Simulation summary

Task: estimate the HSE06 result for O-vacancy defect in an a-Sn-Zn-O film composition of Sn:Zn = 1:1 (atomic) (mean over sites) (remark: a learned potential made the glass; probably too shallow; leaves out levels buried in the valence band, so may be too shallow; some of its traps are shallow in r2SCAN, and may ionise in a larger cell).
Answer: filled Kohn-Sham defect level relative to the conduction band minimum (charge 0) -1.29 eV

Q: What does HISS give for O-vacancy defect in a-In-Si-Zn-O of metal composition In:Si:Zn = 3:1:2 (atomic) (mean over sites) (remark: a learned potential made the glass; leaves out levels buried in the valence band, so may be too shallow; some of its traps are shallow in r2SCAN, and may ionise in a larger cell)?
A: The filled Kohn-Sham defect level relative to the conduction band minimum (charge 0) is -1.72 eV.

Task: estimate the DD-PBE0 result for interstitial H in amorphous In-Mg-Zn oxide (In:Mg:Zn = 3:1:2) (mean over sites) (remark: a learned potential made the glass; not checked against measurements; leaves out levels buried in the valence band, so may be too shallow; some of its traps are shallow in r2SCAN, and may ionise in a larger cell).
Answer: filled Kohn-Sham defect level relative to the conduction band minimum (charge -1, as a hydroxyl beside two trapped electrons) -1.55 eV

Task: estimate the r2SCAN result for O-vacancy defect in a-In-Hf-Zn-O of metal composition In:Hf:Zn = 3:1:2 (atomic) (mean over sites) (remark: a learned potential made the glass; probably too shallow; leaves out levels buried in the valence band, so may be too shallow; some of its traps are shallow in r2SCAN, and may ionise in a larger cell).
Answer: filled Kohn-Sham defect level relative to the conduction band minimum (charge 0) -0.81 eV

Task: estimate the HSE06 result for an O vacancy holding one H in amorphous In-W-Zn oxide (In:W:Zn = 3:1:2) (mean over sites) (remark: a learned potential made the glass; not checked against measurements; leaves out levels buried in the valence band, so may be too shallow).
Answer: filled Kohn-Sham defect level relative to the conduction band minimum (charge -1) -1.55 eV